{"formula": "the first transition state in the aqueous cleavage of the Si-O bond of Si(OH)2F-OSi(OH)3 (a cluster model of SiO2) by water", "case": "6 further explicit waters, in pure water, associative path; at this point: Si-O forms", "xc": "B3LYP-D4/C-PCM", "Si-O bond distance (bond to the leaving group) [Å]": 1.615, "imaginary frequency magnitude [cm^-1]": 167, "Si···O distance for the bond being formed [Å]": 2.274, "∠(forming bond, bond to LG) [°]": 85}